{"compound": "NbVO₂(PO₄)₂", "space_group": "P4/n", "method": "DD-r2SCANH with spin-orbit coupling", "calculated band gap [eV]": 4.3}